{"compound": "monoclinic HfO2", "system": "complex of a Mg-for-Hf substitution and a Sc-for-Hf substitution, in its lowest form at each charge", "method": "DD-r²SCAN", "remark": "its two charges lie on unlike sites or axes; not checked against measurements", "(0/-1) charge transition level above the VBM [eV]": 1.38, "d(E_T − E_V)/dp, 0/-1 level [meV/GPa]": -4, "pressure coefficient of the (0/-1) transition level relative to the conduction band, as depth below the CBM [meV/GPa]": 12}
{"compound": "Al7InN8", "space_group": "#8", "system": "Re-for-Al substitution, an ordered alloy, on the 4b site with 4 N neighbours at a mean 1.90 Å", "method": "DD-RSH-CAM", "remark": "spin-orbit coupling matters here, and is left out; less sure for a partly filled d or f shell", "(+4/+3) charge transition level above the VBM [eV]": 0.49, "(+4/+3) charge transition level below the CBM [eV]": 4.73, "(+3/+2) charge transition level above the VBM [eV]": 0.97, "(+3/+2) charge transition level below the CBM [eV]": 4.24, "(+2/+1) charge transition level above the VBM [eV]": 2.73, "(+2/+1) charge transition level below the CBM [eV]": 2.49}
{"compound": "normal spinel Al2MgO4", "system": "Ba-for-Al substitution", "method": "r²SCAN with HSE06 band edges + a polaron self-interaction correction", "remark": "the host's gap may be too narrow; this method missed its lab check", "(0/-1) charge transition level above the VBM [eV]": 2.27, "(0/-1) charge transition level below the CBM [eV]": 4.91}
{"compound": "ZrSiO4", "space_group": "I41/amd", "system": "Pb on Zr's site", "method": "r²SCAN with HSE06 band edges", "remark": "spin-orbit coupling matters here, and is left out; may be too deep; a charge may not be stable; the host's gap may be too narrow", "(0/-1) charge transition level above the VBM [eV]": 3.52, "(0/-1) charge transition level below the CBM [eV]": 2.93, "(-1/-2) charge transition level above the VBM [eV]": 3.63, "(-1/-2) charge transition level below the CBM [eV]": 2.82}
{"compound": "added Rh atom in a-Hf2Si2O5N2", "system": "mean over cells' lowest sites", "method": "DD-PBE0 on r²SCAN geometries", "remark": "not checked against measurements; a learned potential made the glass", "(+2/+1) charge transition level above the VBM [eV]": 2.18, "(+1/0) charge transition level above the VBM [eV]": 2.90, "(0/-1) charge transition level above the VBM [eV]": 3.11}
{"compound": "sphalerite ZnTe", "system": "Gd-for-Zn substitution", "method": "HSE", "remark": "spin-orbit coupling matters here, and is left out; this method missed its lab check; 4f levels left out", "(+1/0) charge transition level above the VBM [eV]": 1.92, "(+1/0) charge transition level below the CBM [eV]": 0.41}
{"compound": "alpha-Ga2O3", "space_group": "#167", "system": "Au in an interstitial position", "method": "r²SCAN with HSE06 band edges", "remark": "a lower state may be missing; spin-orbit coupling matters here, and is left out; less sure for a partly filled d or f shell; an unsure finite-size correction; the host's gap may be too narrow; the guest may have taken a host atom's site", "(+5/+4) charge transition level above the VBM [eV]": 1.12, "(+5/+4) charge transition level below the CBM [eV]": 3.51, "(+4/+3) charge transition level above the VBM [eV]": 1.66, "(+4/+3) charge transition level below the CBM [eV]": 2.98}
{"compound": "As substitutional at the S site of freestanding single-layer 2H-MoS2", "method": "dielectric-dependent range-separated hybrid r²SCAN", "remark": "a charge is only barely stable; such values missed their lab check", "(+1/0) charge transition level above the VBM [eV]": 0.12, "(+1/0) charge transition level below the CBM [eV]": 2.64, "absolute (+1/0) transition level (vacuum level = 0) [eV]": -6.54}
{"compound": "zinc-blende SiGe", "system": "Zn-for-Si substitution, an ordered alloy, net spin 1 μB at charge -1 and 0 μB at charge -2", "method": "HISS", "remark": "this method missed its lab check", "(-1/-2) charge transition level above the VBM [eV]": 0.52, "(-1/-2) charge transition level below the CBM [eV]": 0.83}
{"compound": "rock-salt PbSe", "space_group": "Fm-3m", "system": "Ru on Pb's site", "method": "r²SCAN+rVV10 with HSE06 band edges", "remark": "spin-orbit coupling matters here, and is left out; less sure for a partly filled d or f shell; this method missed its lab check", "(+1/0) charge transition level above the VBM [eV]": 0.50, "(+1/0) charge transition level below the CBM [eV]": 0.22}
{"compound": "diamond cubic Si", "space_group": "Fd-3m", "system": "Sn on Si's site next to interstitial Ni, net spin 1 μB at charge +1 and 0 μB at charge 0", "method": "DD-r²SCAN", "remark": "the pair isn't bound at some charges", "(+1/0) charge transition level above the VBM [eV]": 0.10, "(+1/0) charge transition level below the CBM [eV]": 1.05}
{"compound": "Al7GaN8", "space_group": "#8", "system": "Mn-for-Ga substitution, an ordered alloy", "method": "r²SCAN with HSE06 band edges", "remark": "less sure for a partly filled d or f shell; the host's gap may be too narrow; this method missed its lab check", "(+2/+1) charge transition level above the VBM [eV]": 1.15, "(+2/+1) charge transition level below the CBM [eV]": 4.08, "(+1/0) charge transition level above the VBM [eV]": 1.75, "(+1/0) charge transition level below the CBM [eV]": 3.48, "(0/-1) charge transition level above the VBM [eV]": 2.63, "(0/-1) charge transition level below the CBM [eV]": 2.60}